{"formula": "ZnN2O6", "sg": "Pa-3", "case": "In-on-Zn substitution, substituted fraction x = 1/4", "xc": "MACE-MPA-0+D3(BJ) (machine-learned potential)", "substitution energy [eV]": -0.22}